Relaxed structures from a DFT study of Tc on Ga's site in GaAs (F-43m)

They can include metastable forms, forms that only their symmetry keeps from distorting, and reference structures, such as a clean host or a free molecule. Many lattices were held, and may come from another functional. Learned potentials proposed many of the starting structures, and made any amorphous part.

A supercell with the defect (108 As, 107 Ga and 1 Tc atoms), relaxed in r2SCAN:
216
Lattice="0 0 -17.0037 17.0042 0 0 0 -17.0043 0" pbc="T T T"
Ga 14.175 -14.176 -16.999
Ga 5.667 -5.667 -17.002
Ga 2.832 -2.832 -17
Tc 0.005 -0.005 -16.999
As 1.382 -15.622 -15.622
As 7.085 -15.587 -15.587
As 12.75 -15.585 -15.586
As 4.248 -12.756 -15.587
As 9.919 -12.753 -15.587
As 15.585 -12.751 -15.586
As 1.417 -9.919 -15.587
As 7.084 -9.92 -15.587
As 12.753 -9.919 -15.587
As 4.251 -7.085 -15.587
As 9.92 -7.084 -15.587
As 15.587 -7.085 -15.587
As 1.418 -4.253 -15.586
As 7.085 -4.251 -15.587
As 12.756 -4.248 -15.587
As 4.253 -1.418 -15.586
As 9.918 -1.416 -15.587
As 15.622 -1.382 -15.622
Ga 14.174 -16.998 -14.174
Ga 5.668 -14.172 -14.171
Ga 11.335 -14.169 -14.169
Ga 16.997 -14.174 -14.173
Ga 2.833 -11.336 -14.171
Ga 8.502 -11.337 -14.17
Ga 14.169 -11.336 -14.169
Ga 0 -8.502 -14.17
Ga 5.668 -8.502 -14.17
Ga 11.337 -8.502 -14.17
Ga 2.835 -5.669 -14.169
Ga 8.502 -5.668 -14.17
Ga 14.172 -5.668 -14.171
Ga 0.004 -2.832 -14.172
Ga 5.668 -2.835 -14.169
Ga 11.336 -2.833 -14.171
Ga 2.831 -0.004 -14.172
Ga 8.502 0 -14.17
As 4.249 -15.587 -12.755
As 9.919 -15.587 -12.753
As 1.417 -12.756 -12.756
As 7.084 -12.754 -12.754
As 12.753 -12.753 -12.753
As 4.25 -9.919 -12.753
As 9.919 -9.919 -12.753
As 15.587 -9.919 -12.753
As 1.417 -7.085 -12.753
As 7.085 -7.085 -12.753
As 12.753 -7.084 -12.754
As 4.251 -4.251 -12.753
As 9.919 -4.25 -12.753
As 15.587 -4.249 -12.755
As 1.418 -1.418 -12.751
As 7.085 -1.417 -12.753
As 12.756 -1.417 -12.756
As 15.586 -15.586 -12.75
Ga 11.339 -17.002 -11.338
Ga 2.833 -14.172 -11.337
Ga 8.502 -14.171 -11.335
Ga 14.169 -14.169 -11.335
Ga 5.668 -11.336 -11.336
Ga 11.336 -11.337 -11.336
Ga 17.002 -11.339 -11.338
Ga 2.834 -8.502 -11.336
Ga 8.502 -8.502 -11.336
Ga 14.171 -8.502 -11.336
Ga 0.002 -5.667 -11.337
Ga 5.668 -5.668 -11.336
Ga 11.336 -5.668 -11.336
Ga 2.835 -2.835 -11.335
Ga 8.502 -2.834 -11.336
Ga 14.172 -2.833 -11.337
Ga 0 -0.001 -11.337
Ga 5.666 -0.002 -11.337
As 1.416 -15.587 -9.919
As 7.084 -15.588 -9.92
As 12.753 -15.587 -9.919
As 4.25 -12.754 -9.92
As 9.919 -12.753 -9.919
As 15.587 -12.753 -9.919
As 1.417 -9.92 -9.92
As 7.085 -9.919 -9.919
As 12.753 -9.919 -9.919
As 4.251 -7.085 -9.919
As 9.919 -7.085 -9.919
As 15.588 -7.084 -9.92
As 1.417 -4.251 -9.919
As 7.085 -4.251 -9.919
As 12.753 -4.25 -9.92
As 4.251 -1.417 -9.919
As 9.92 -1.417 -9.92
As 15.587 -1.417 -9.919
Ga 0 -14.171 -8.502
Ga 5.668 -14.171 -8.502
Ga 11.336 -14.171 -8.501
Ga 2.834 -11.337 -8.502
Ga 8.502 -11.336 -8.502
Ga 14.171 -11.336 -8.501
Ga -0.001 -8.503 -8.501
Ga 5.668 -8.502 -8.502
Ga 11.336 -8.502 -8.502
Ga 2.834 -5.668 -8.502
Ga 8.502 -5.668 -8.502
Ga 14.171 -5.668 -8.502
Ga 0 -2.834 -8.502
Ga 5.668 -2.834 -8.502
Ga 11.336 -2.834 -8.502
Ga 2.834 0 -8.502
Ga 8.503 0.001 -8.501
Ga 14.171 0 -8.502
As 4.251 -15.587 -7.085
As 9.92 -15.588 -7.084
As 15.587 -15.588 -7.085
As 1.417 -12.753 -7.085
As 7.085 -12.753 -7.085
As 12.754 -12.754 -7.084
As 4.251 -9.919 -7.085
As 9.919 -9.919 -7.085
As 15.588 -9.92 -7.084
As 1.417 -7.084 -7.084
As 7.085 -7.085 -7.085
As 12.753 -7.085 -7.085
As 4.25 -4.25 -7.085
As 9.919 -4.251 -7.085
As 15.587 -4.251 -7.085
As 1.416 -1.416 -7.085
As 7.084 -1.417 -7.084
As 12.753 -1.417 -7.085
Ga 5.666 -17.002 -5.665
Ga 2.835 -14.169 -5.669
Ga 8.503 -14.171 -5.668
Ga 14.172 -14.172 -5.666
Ga 0.002 -11.339 -5.665
Ga 5.669 -11.336 -5.668
Ga 11.337 -11.337 -5.667
Ga 2.834 -8.502 -5.668
Ga 8.502 -8.502 -5.668
Ga 14.171 -8.503 -5.668
Ga 5.668 -5.668 -5.668
Ga 11.336 -5.668 -5.668
Ga 17.002 -5.666 -5.665
Ga 2.833 -2.833 -5.668
Ga 8.502 -2.834 -5.668
Ga 14.169 -2.835 -5.669
Ga 0 0 -5.666
Ga 11.339 -0.001 -5.665
As 1.418 -15.585 -4.254
As 7.085 -15.587 -4.251
As 4.251 -12.753 -4.251
As 9.92 -12.754 -4.25
As 1.417 -9.918 -4.251
As 7.085 -9.919 -4.251
As 12.754 -9.92 -4.25
As 4.25 -7.084 -4.251
As 9.919 -7.085 -4.251
As 15.587 -7.086 -4.251
As 7.084 -4.25 -4.251
As 12.753 -4.251 -4.251
As 9.919 -1.417 -4.251
As 15.585 -1.418 -4.254
As 12.757 -15.587 -4.247
As 15.587 -12.757 -4.247
As 1.417 -4.248 -4.248
As 4.247 -1.417 -4.248
Ga 2.83 -16.998 -2.831
Ga 0.005 -14.175 -2.829
Ga 5.669 -14.169 -2.835
Ga 11.338 -14.172 -2.833
Ga 2.835 -11.335 -2.835
Ga 8.503 -11.336 -2.833
Ga 14.172 -11.338 -2.833
Ga 0 -8.502 -2.833
Ga 5.669 -8.501 -2.833
Ga 11.336 -8.503 -2.833
Ga 2.833 -5.667 -2.832
Ga 8.501 -5.669 -2.833
Ga 14.169 -5.669 -2.835
Ga 5.667 -2.833 -2.832
Ga 11.335 -2.835 -2.835
Ga 16.997 -2.831 -2.831
Ga 8.502 0 -2.833
Ga 14.175 -0.005 -2.829
As 4.254 -15.586 -1.419
As 9.919 -15.588 -1.417
As 15.627 -15.627 -1.377
As 1.418 -12.75 -1.419
As 7.085 -12.753 -1.417
As 12.757 -12.757 -1.417
As 4.251 -9.918 -1.417
As 9.92 -9.921 -1.416
As 15.587 -9.919 -1.417
As 1.416 -7.085 -1.417
As 7.084 -7.084 -1.416
As 12.753 -7.086 -1.417
As 9.918 -4.251 -1.417
As 15.586 -4.254 -1.418
As 4.249 -4.249 -1.417
As 1.382 -1.382 -1.383
As 7.085 -1.416 -1.417
As 12.75 -1.418 -1.419
Ga 2.83 -14.174 -0.007
Ga 8.502 -14.171 0
Ga 0.001 -11.338 0
Ga 5.666 -11.339 -0.002
Ga 11.339 -11.339 0.001
Ga 2.834 -8.502 0
Ga 8.503 -8.503 -0.001
Ga 14.171 -8.503 0
Ga 0 -5.667 0.001
Ga 11.339 -5.666 -0.002
Ga 8.502 -2.834 0
Ga 14.174 -2.83 -0.007
Ga 5.667 0 0
Ga 11.337 0 0
